Simulation summary

1. ramsdellite TiO2: r2SCAN+U ρ_calc 3.87 g/cm³, decomposition energy ΔEd (compound minus competing phases) 57 meV/atom [experiment: density = 3.87 g/cm³ (TiO2-R (ramsdellite))]